Formula & Symmetry & Case & Method & Result & measured \\
\hline
LiPSe2 & P4/mmm & - & DFT-PBE & calculated density 4.450 g cm⁻³; mean distance to the closest neighbouring atom 2.598 Å; lattice parameter a 3.750 Å; length of lattice vector c 5.197 Å; minimum nearest-neighbour distance for Li 2.598 Å & - \\
zinc-blende niobium nitride & - & - & DFT-PBE & calculated density 6.565 g cm⁻³; mean distance to the closest neighbouring atom 2.063 Å; lattice parameter a 4.765 Å; minimum nearest-neighbour distance for Nb 2.063 Å & NbN (cubic, Fm-3m): density 8.47 g/cm³ (298 K) \\
In4P3N & P-43m & -0.8% biaxial strain in the (001) plane & DFT-PBE & calculated density 5.034 g cm⁻³; mean distance to the closest neighbouring atom 2.375 Å; shortest In–neighbor distance in the first coordination shell 2.268 Å; maximum first-shell bond length around indium 2.552 Å; lattice strain Δd/d_0 of the (001) planes 0.881 % & - \\
ordered Ge0.75Sn0.25 & C2/m & - & DFT-PBE & calculated density 5.204 g cm⁻³; mean distance to the closest neighbouring atom 2.544 Å; lattice parameter a 8.475 Å; lattice constant b 8.481 Å; length of lattice vector c 7.312 Å; cell angle beta (conventional cell) 125.2 deg & - \\
AuAsF4 & Cmmm & - & r2SCAN+D3(BJ) & calculated density 6.009 g cm⁻³; mean distance to the closest neighbouring atom 2.098 Å; lattice constant b 7.771 Å; length of lattice vector c 3.185 Å; avg. NN distance at the As site (6 neighbors) 2.063 Å & - \\
Mg2HgO3 & Immm & - & DFT-PBE & calculated density 7.066 g cm⁻³; mean distance to the closest neighbouring atom 2.125 Å; lattice parameter a 3.170 Å; lattice constant b 4.513 Å; length of lattice vector c 9.763 Å; avg. NN distance at the Hg site (6 neighbors) 2.401 Å & - \\
BaBiO3 & Pm-3m & - & DFT-PBEsol & calculated density 7.918 g cm⁻³; mean distance to the closest neighbouring atom 2.359 Å; lattice parameter a 4.357 Å; avg. NN distance at the Bi site (6 neighbors) 2.178 Å & BaBiO3 (orthorhombic): density 7.88 g/cm³ \\
B2NSb & P-4m2 & - & DFT-PBE & calculated density 5.394 g cm⁻³; mean distance to the closest neighbouring atom 1.878 Å; lattice parameter a 2.737 Å; length of lattice vector c 6.467 Å; avg. NN distance at the Sb site (4 neighbors) 2.737 Å & - \\
Li2BaI4 & P-42m & - & DFT-PBE & calculated density 3.328 g cm⁻³; mean distance to the closest neighbouring atom 2.889 Å; lattice parameter a 6.556 Å; length of lattice vector c 7.647 Å; avg. NN distance at the Ba site (4 neighbors) 3.332 Å & - \\
ordered AgSbSe1.75S0.25 & R3m & - & DFT-PBEsol & calculated density 6.938 g cm⁻³; mean distance to the closest neighbouring atom 2.780 Å; lattice parameter a 8.103 Å; length of lattice vector c 18.98 Å; avg. NN distance at the Sb site (6 neighbors) 2.866 Å & - \\
ordered LiTa0.5Nb0.5Se3 & P4/m & - & DFT-PBEsol & calculated density 5.664 g cm⁻³; mean distance to the closest neighbouring atom 2.591 Å; lattice parameter a 6.678 Å; length of lattice vector c 5.005 Å; avg. NN distance at the Se site (2 neighbors) 2.530 Å & - \\
ideal β-cristobalite germania & Fd-3m & - & DFT (LDA) & calculated density 2.827 g cm⁻³; mean distance to the closest neighbouring atom 1.709 Å; lattice parameter a 7.893 Å; avg. NN distance at the Ge site (4 neighbors) 1.709 Å & GeO2 (tetragonal, P42/mnm): density 6.28 g/cm³ (single crystal) \\